Calculations on monoclinic Pt₄GeSi₃ [Pm] with MACE-MPA-0 (machine-learned potential) yield a bulk modulus of 182 GPa.